Calculated properties

1. bilayer with ZrSSe on top of In2Se3-up: HSE06 with r2SCAN's spin-orbit shift calculated Eg(In2Se3-up) 1.504 eV, calculated Eg(ZrSSe) 1.376 eV
2. bilayer with MgAl2Se4 on top of SnS: HSE06 with r2SCAN's spin-orbit shift calculated Eg(SnS) 2.126 eV, calculated Eg(MgAl2Se4) 2.101 eV
3. bilayer with MoSTe on top of ZrSe2: HSE06 with r2SCAN's spin-orbit shift (remark: unreliable, as it has next to no gap) calculated Eg(ZrSe2) 1.075 eV, calculated Eg(MoSTe) 1.490 eV
4. bilayer with ZrSSe on top of WSSe: HSE06 with r2SCAN's spin-orbit shift calculated Eg(WSSe) 1.904 eV, calculated Eg(ZrSSe) 1.376 eV
5. bilayer with PtSTe on top of ZrSSe: HSE06 with r2SCAN's spin-orbit shift (remark: unreliable, as it has next to no gap) calculated Eg(ZrSSe) 1.376 eV, calculated Eg(PtSTe) 1.230 eV
6. bilayer with In2Se3-tet on top of MoSSe: HSE06 with r2SCAN's spin-orbit shift calculated Eg(MoSSe) 1.938 eV, calculated Eg(In2Se3-tet) 1.504 eV
7. bilayer with PdSe2 on top of MoSe2: HSE06 with r2SCAN's spin-orbit shift calculated Eg(MoSe2) 1.795 eV, calculated Eg(PdSe2) 2.252 eV
8. bilayer with WTeSe on top of WSe2: HSE06 with r2SCAN's spin-orbit shift calculated Eg(WSe2) 1.720 eV, calculated Eg(WTeSe) 1.493 eV
9. bilayer with MoSSe on top of ZrSeS: HSE06 with r2SCAN's spin-orbit shift calculated Eg(ZrSeS) 1.376 eV, calculated Eg(MoSSe) 1.938 eV
10. bilayer with MoTeS on top of Mo0.25W0.75Se2: HSE06 with r2SCAN's spin-orbit shift calculated Eg(Mo0.25W0.75Se2) 1.741 eV, calculated Eg(MoTeS) 1.490 eV
11. bilayer with CdI2 on top of PtSe2: HSE06 with r2SCAN's spin-orbit shift calculated Eg(PtSe2) 1.741 eV, calculated Eg(CdI2) 3.116 eV
12. bilayer with WTeSe on top of PtSSe: HSE06 with r2SCAN's spin-orbit shift calculated Eg(PtSSe) 2.111 eV, calculated Eg(WTeSe) 1.493 eV
13. bilayer with Mo0.25W0.75Te2 on top of WSe2: HSE06 with r2SCAN's spin-orbit shift calculated Eg(WSe2) 1.720 eV, calculated Eg(Mo0.25W0.75Te2) 1.223 eV
14. bilayer with PtS2 on top of WSSe: HSE06 with r2SCAN's spin-orbit shift calculated Eg(WSSe) 1.904 eV, calculated Eg(PtS2) 2.621 eV
15. bilayer with PtTe2 on top of HfSSe: HSE06 with r2SCAN's spin-orbit shift (remark: unreliable, as it has next to no gap) calculated Eg(HfSSe) 1.411 eV, calculated Eg(PtTe2) 0.646 eV
16. bilayer with MoSi2N4 on top of WTeSe: HSE06 with r2SCAN's spin-orbit shift calculated Eg(WTeSe) 1.493 eV, calculated Eg(MoSi2N4) 2.396 eV
17. bilayer with PbFI on top of WSe2: HSE06 with r2SCAN's spin-orbit shift calculated Eg(WSe2) 1.720 eV, calculated Eg(PbFI) 2.774 eV
18. bilayer with MoTeS on top of MoS2: HSE06 with r2SCAN's spin-orbit shift calculated Eg(MoS2) 2.074 eV, calculated Eg(MoTeS) 1.490 eV
19. In2Se3-tet on SnSe: HSE06 with r2SCAN's spin-orbit shift calculated Eg(SnSe) 1.510 eV, calculated Eg(In2Se3-tet) 1.504 eV
20. bilayer with PtSTe on top of TiNBr: HSE06 with r2SCAN's spin-orbit shift (remark: unreliable, as it has next to no gap) calculated Eg(TiNBr) 1.597 eV, calculated Eg(PtSTe) 1.230 eV
21. bilayer with Mo0.5W0.5S2 on top of WTe2: HSE06 with r2SCAN's spin-orbit shift calculated Eg(WTe2) 1.139 eV, calculated Eg(Mo0.5W0.5S2) 2.051 eV
22. bilayer with ZrSeS on top of HfS3: HSE06 with r2SCAN's spin-orbit shift calculated Eg(HfS3) 1.937 eV, calculated Eg(ZrSeS) 1.376 eV
23. bilayer with WSeS on top of GaSe: HSE06 with r2SCAN's spin-orbit shift calculated Eg(GaSe) 2.983 eV, calculated Eg(WSeS) 1.904 eV
24. bilayer with MoSeTe on top of WSeS: HSE06 with r2SCAN's spin-orbit shift calculated Eg(WSeS) 1.904 eV, calculated Eg(MoSeTe) 1.592 eV
25. bilayer with MoS2 on top of ZrS2: HSE06 with r2SCAN's spin-orbit shift calculated Eg(ZrS2) 1.981 eV, calculated Eg(MoS2) 2.074 eV
26. bilayer with BiOBr on top of MoTe2: HSE06 with r2SCAN's spin-orbit shift calculated Eg(MoTe2) 1.367 eV, calculated Eg(BiOBr) 3.083 eV
27. MoSSe on WTe2: HSE06 with r2SCAN's spin-orbit shift calculated Eg(WTe2) 1.139 eV, calculated Eg(MoSSe) 1.938 eV
28. bilayer with HfSe2 on top of Mo0.5W0.5Te2: HSE06 with r2SCAN's spin-orbit shift calculated Eg(Mo0.5W0.5Te2) 1.286 eV, calculated Eg(HfSe2) 1.132 eV
29. bilayer with MoSeTe on top of CdI2: HSE06 with r2SCAN's spin-orbit shift calculated Eg(CdI2) 3.116 eV, calculated Eg(MoSeTe) 1.592 eV
30. bilayer with InSe on top of MoSi2N4: HSE06 with r2SCAN's spin-orbit shift calculated Eg(MoSi2N4) 2.396 eV, calculated Eg(InSe) 2.388 eV
31. bilayer with PtTeSe on top of HfSeS: HSE06 with r2SCAN's spin-orbit shift calculated Eg(HfSeS) 1.411 eV, calculated Eg(PtTeSe) 1.131 eV
32. bilayer with SnS on top of PtTe2: HSE06 with r2SCAN's spin-orbit shift calculated Eg(PtTe2) 0.646 eV, calculated Eg(SnS) 2.126 eV